Calculated properties

compound & case & theory & remark & harmonic wavenumber [cm-1] \\
\hline
α-cristobalite SiO2(101) slab bearing 4.9 single silanols (≡Si-OH) per square nanometer of surface & band of the rock of CH3 bonded to C (mixed with the skeletal bend at N bonded to two C and Hf; the 7th highest in wavenumber of 7 such; one mode per cell) at the reacting site after the step O-H* + Hf(NEt2)4 → O-Hf(NEt2)3* + HNEt2, computational cell 1.6 nm² in area & GGA-PBEsol & such values missed their lab check in r2SCAN+rVV10; the product may have lower forms; less sure, as it couples to atoms that were held & 355 \\